Simulation summary

Formula & Case & Functional & Remark & ¹⁷O quadrupolar coupling constant C_Q [MHz] \\
\hline
InGaZnO$_4$ in a low-density amorphous state at 4.75 g/cm³ & O atom (bonded to 2 Ga and 1 Zn; 3.80 Å from the defect) at an O vacancy (charge +2; the missing O was bonded to 2 In, 1 Ga and 1 Zn; nearest metals Ga at 2.1 Å, In at 2.2 Å, In at 2.7 Å, Zn at 2.9 Å and Ga at 3.1 Å) & LAK on r2SCAN geometries & such values missed their lab check; a learned potential made the glass; includes a lasting rearrangement of the glass & 5.06 \\